Computed values

Compound; Space group; Case; Theory; Remark; Result
alpha-quartz silicon(IV) oxide; P3₂21, #154; P_Si-Oᵢ associate, charge -1, atom: Si with 5 O at 1.67 to 1.84 Å and 1 P at 2.61 Å, 1.8 Å from the defect; DFT (r2SCAN); -; "net Bader charge on Si in the ground state 3.22 e; Bader charge difference Δq of Si (defective minus pristine crystal) -0.01 e"
p(2×2) asymmetric-dimer reconstruction of clean Si(100); -; "surface Si atom (bonded to 3 Si, and to N of the adsorbate; 0.2 Å below the adsorbate-free surface's top heavy atom) beside reacted SiMe3(NHSiMe3) (split into C3H9Si (on Si) and C3H10NSi (on Si)), surface coverage 0.85 nm⁻²"; r²SCAN on r²SCAN+rVV10 geometries; other products may be lower; "net Bader charge of the silicon atom in the ground state 0.92 e; Bader charge on core-ionised Si, counting the hole's positive charge -0.23 e"